Computed values

Compound, Space group, Theory, c44 [GPa], Polycrystalline Poisson's ratio ν (Hill average), Polycrystalline longitudinal sound velocity [km s⁻¹], Polycrystalline transverse sound velocity [km s⁻¹], Elastic Debye temperature θD [K]
LuY3La2O9, P3m1, SevenNet-l3i5 (machine-learned potential), 63.38, 0.407, 4.997, 1.974, 272.5
MgGeTe2, P4/mmm, DFT-PBEsol, 24.42, 0.227, 4.242, 2.523, 281.7